1T-SnSe2 (P-3m1), -2% biaxial strain in the (0001) plane; PBE+D3(BJ); min. optical phonon freq. at Γ (imag. as negative): 122.3 cm⁻¹
NbTaK6S16 (No. 5); MACE-MPA-0 (machine-learned potential); formation energy per atom: -0.81 eV per atom
Hf2Ti3O10 (R-3m); PBE; ρ_calc: 7.295 g cm⁻³; mean nearest-neighbour (NN) spacing: 2.081 Å; a-axis lattice constant: 3.519 Å; c-axis length: 42.06 Å; mean Ti-site bond distance (CN = 8): 2.108 Å
ReSbBr (No. 187); MACE-MPA-0 (machine-learned potential) (remark: doubtful: it includes the strain energy of another functional's geometry); formation energy per atom: 0.46 eV per atom
Al2Ga3InAs6 (No. 156), -1% isotropic strain within the (11-20) plane; vdW-DF-C09; calculated energy gap: 0.34 eV
AlGa2N3 (No. 156), ordered, space group P3m1, 17% unlike pairs; PBEsol; cell volume per atom: 11.1 Å^3/atom
PtZrAs2Cl2 (No. 10); PW91 (remark: doubtful); D(E) averaged from about 0.2 eV below to about 0.2 eV above E_F: 0.344 states/eV per atom
ZnSnCd2O4 (No. 25), [001] axis strained uniaxially by -1.5%; HSE06@PBE; calculated min. direct gap: 2.364 eV
SrAl2Si2 (P-3m1); SevenNet-l3i5 (machine-learned potential); cell volume per atom: 22.8 Å^3/atom
TaVO5 (Pmn21), +3% biaxial strain in the (100) plane; PBE; energy relative to the unstrained structure: 14.01 meV atom⁻¹; average in-plane stress (σ_xx + σ_yy)/2 (tensile > 0): 5.039 GPa
Al2BiScO6 (No. 146), cell parameters taken from ScInAl2O6; HSE06; calculated min. direct gap: 4.479 eV
AgFeHf2O6 (R3); PET-OMat-S (machine-learned potential); min. optical phonon freq. at Γ (imag. as negative): 81.72 cm⁻¹